DFT results

With transition-state theory on HSE06-D3(BJ)//r2SCAN+rVV10, we obtain for the reaction Hf(NMe2)4 → HfC8H24N4(H)* (in which the surface's O-H bond parts, with what it took from the surface in brackets; Hf(NMe2)4 = tetrakis(dimethylamido)hafnium) at a full inhibitor layer of hexafluoroacetylacetone (enol) (bound by Hhfac + OH* → C5HO2F6* + H2O; 2.5 per nm²) on a-HfO2 slab with 6.7 surface OH per nm² (surface cell area 1.19 nm², p = 10 Pa) (remark: not checked against measurements; an unconfirmed saddle; one patch of a glass that a learned potential made; other bonds change too; with estimated vibrations) a log10 of the rate constant of the reverse reaction in s⁻¹ at 250 °C of 10.7.